DFT results

crystal & symmetry & system & method & ordering energy ΔE_ord from a machine-learned interatomic potential, in cells optimised with that potential and not with DFT [meV/atom] \\
\hline
Ti2VPd & P4/mmm & pair: Ti V & a learned potential, in random cells that it relaxed and DFT didn't & 93 \\